Computed values

W2Mo5 (space group I4/mmm) / r²SCAN / volume: 16 Å³/atom
Fr2As3 (space group Fmmm) / PBEsol / volume: 40 Å³/atom